Simulation summary

| formula | method | remark | thermochemical threshold E_th(0 K) [eV] |
|---|---|---|---|
| electron-induced heterolysis AlH(SiH3) → AlH⁺ + SiH3⁻ in the gas phase | B2GP-PLYP-D3(BJ)//ωB97X-D3(BJ) | not checked against measurements | 8.42 |